transition-state theory on rev-vdW-DF2//r²SCAN+rVV10 run on OH-terminated amorphous HfO2 (6.7 OH nm⁻²), reaction O-[C4H12NSi]* + MoCl5 → O-MoCl4* + [C4H12NSi]Cl at a full inhibitor layer of bis(dimethylamino)dimethylsilane (bound by SiMe2(NMe2)2 + H* → SiC4H12N* + C2H7N; 1.7 per nm²), less one molecule per cell,, 1.19 nm² supercell, gas pressure 10 Pa (remark: not checked against measurements; its electronic state is in doubt; one patch of a glass that a learned potential made; with estimated vibrations) finished: log10 of net reaction events per site per second at 250 °C, disregarding competing reactions = -3.0, log10 of net reaction events per site per second at 400 °C, disregarding competing reactions = -2.7, log10 of net reaction events per site per second at 550 °C, disregarding competing reactions = -2.6